r2SCAN predicts that HfZrON2 in I4mm (at 300 K) has a cubic-to-harmonic force ratio in percent at classical thermal displacements of 12, a 100 × τ$_{4ph}$⁻¹/τ$_{total}$⁻¹ for heat-carrying modes of 11 and a percentage of lattice thermal conductivity from wave-like tunnelling of 1. r2SCAN+rVV10 predicts that orthorhombic CsTbSiS$_4$ in P2$_1$2$_1$2$_1$ (at 300 K) has a cubic-to-harmonic force ratio in percent at classical thermal displacements of 17, a 100 × τ$_{4ph}$⁻¹/τ$_{total}$⁻¹ for heat-carrying modes of 9 and a percentage of lattice thermal conductivity from wave-like tunnelling of 9.